DFT results

monoclinic lithium metaborate, (010) surface plane, 6.6 Å film / DFT (PBEsol) / VBM depth below vacuum 6.37 eV
t-zirconium dioxide, (101) surface plane, 11.8 Å film / DFT (PBEsol) / VBM depth below vacuum 6.82 eV
CdCl2-type CdBr2 (space group R-3m), sheet, 3 layers / MS2 / VBM depth below vacuum 7.46 eV
Be2Na2O3 (space group P2_1/c), (001) surface plane, 12.3 Å film / r²SCAN+D3(BJ) / VBM depth below vacuum 4.91 eV
anatase hafnia, (001) surface plane, 5.2 Å film / DFT (PBE) / VBM depth below vacuum 5.86 eV
ordered InTe0.25S0.75, ultrathin sheet / DFT (LDA) (remark: doubtful) / VBM depth below vacuum 5.66 eV
ordered Mg0.25Zn0.75O (space group Cm), (010) surface plane, 4.9 Å film / RPBE / VBM depth below vacuum 5.31 eV
silicon phosphide, ultrathin sheet / AM05 / VBM depth below vacuum 5.66 eV
magnesium germanium nitride (space group P3m1), (11-20) surface plane, 9.6 Å film / LAK / VBM depth below vacuum 5.09 eV
ordered Ba0.5Sr0.5O2 (space group Pmn2_1), (100) surface plane, 5.1 Å film / HSE06@PBE / VBM depth below vacuum 4.71 eV
SiSn (space group R-3m), (10-11) surface, 3.6 Å film, hydrogen-capped / DFT (PBEsol) / VBM depth below vacuum 5.18 eV
calcium chloride (space group Fm-3m), (111) surface plane, 11.5 Å film / DFT (PBEsol) / VBM depth below vacuum 7.30 eV
wurtzite CdSe (space group P63mc), (10-10) surface, 11.2 Å film / PBE+D4 / VBM depth below vacuum 5.74 eV [expt.: CdSe (wurtzite, P63mc): ionisation energy 6.62 eV (photothreshold)]
GePtS2Se2 (space group P2/m), ultrathin sheet, 1 layer / HSEsol / VBM depth below vacuum 6.54 eV
3C-silicon carbide, (110) surface plane, 6.2 Å film, hydrogen-capped / PBE0@PBE / VBM depth below vacuum 6.13 eV
molybdenum disulphide, neutral vacancy on the sulfur sublattice in a sheet, under +1.5% of biaxial strain in its plane, 36-atom cell / DFT (PBE) / VBM depth below vacuum 5.78 eV
ordered SnS1.5Se0.5 (space group C2/m), ultrathin sheet, 2 layers / PBE0 / VBM depth below vacuum 7.08 eV
ScInO3 (space group C2/m), (100) surface plane, 17.2 Å film / DFT (LDA) / VBM depth below vacuum 6.33 eV
ordered W0.5Mo0.5Se2 (space group Pmmn), ultrathin sheet, 2 layers / optB88-vdW / VBM depth below vacuum 5.30 eV
AlIn2Sc2N5 (space group Imm2), (010) surface plane, 9.1 Å film / DFT (PBEsol) / VBM depth below vacuum 4.23 eV
chalcopyrite MgSnAs2 (space group I-42d), (110) surface, 6.5 Å film / DFT (LDA) / VBM depth below vacuum 5.22 eV
ordered Ge0.5Si0.5O2 (space group C222_1), (110) surface plane, 10.2 Å film / DFT (PBE) / VBM depth below vacuum 8.33 eV
CuPt-ordered InP0.5As0.5, (11-20) surface plane, 8.6 Å film / HSEsol / VBM depth below vacuum 5.50 eV
carobbiite (potassium fluoride), (001) surface plane, 5.4 Å film / DFT (PBE) / VBM depth below vacuum 5.91 eV [expt.: KF (Fm-3m): ionisation energy 10.44 eV (photoelectric threshold)]
GaAl3O6 (space group R-3), (11-20) surface, 4.9 Å film / DFT (PBEsol) / VBM depth below vacuum 7.37 eV
Ga2AlPAs2 (space group Imm2), (100) surface plane, 8.0 Å film / revPBE / VBM depth below vacuum 5.14 eV
trigonal lithium hexafluorozirconate, (10-10) surface plane, 8.6 Å film / LAK / VBM depth below vacuum 9.37 eV
ordered Hf0.5Ti0.5O2 (space group P2_12_12), (010) surface plane, 7.6 Å film / rev-vdW-DF2 / VBM depth below vacuum 6.73 eV
zirconium molybdate, molybdenum-site niobium in a sheet, 25% Nb / DFT (PBE) (remark: doubtful) / VBM depth below vacuum 8.47 eV
zhangpeishanite (BaFCl), (100) surface plane, 6.6 Å film / DFT (PBE) / VBM depth below vacuum 6.00 eV
Bi3SbTe6, neutral Sb-on-Bi antisite (site 3 of 3) in a sheet, 20-atom cell / HSE06@PBE / VBM depth below vacuum 5.47 eV
SnPtSe4 (space group P2/c), sheet, 2 layers / hybrid DFT (HSE06) / VBM depth below vacuum 6.22 eV